First-principles data

Compound, Space group, System, Method, Result
Sn4SeTe3, Cmmm, "Se_Te (q = 0) defect (site 2 of 2), 32-atom supercell, referenced to the pure elements", GGA-PBEsol, defect formation energy -0.33 eV
YHfNi2Al4, Amm2, "Al_Hf (q = 0) defect, 32-site supercell", r²SCAN, mean radial displacement of the defect's first coordination shell (positive outward) -0.014 Å; max. displacement of host atoms 0.137 Å